First-principles data

We ran optB88-vdW on SrCaTi₂O₆ (Fm3̄m) (remark: doubtful: the cell and its end members may not have kept one structure) and found that its SrTiO₃–CaTiO₃ mixing energy (Pm3̄m endmembers as reference) is 2.862 meV atom⁻¹.